Computed values

1. 4H-SiC(000-1), with one H on each top C atom, after replacing 9.2 H per nm² by F, reaction H(surface) + HF(g) → F(surface) + H2(g), 0.98 nm² cell: rev-vdW-DF2//r²SCAN+rVV10 (remark: r2SCAN+rVV10 missed its lab check on metals; a rebuilt layer, which a real surface needn't reach; on the hexagonally stacked one of this polytype's two terraces; this coverage is unstable against its neighbours, or a lower structure was missed) mean reaction energy (from zero up to this coverage) 0.22 eV, mean reaction energy (from 6.1 per nm² up to this coverage) -0.17 eV
2. initially bare Rh(111), after adsorbing 4.0 Cl per nm², reaction Cl(g) → Cl(surface), 0.75 nm² cell: r²SCAN+rVV10 (remark: this method missed its lab check; r2SCAN+rVV10's magnetism here may be an artefact) mean reaction energy (from zero up to this coverage) -3.75 eV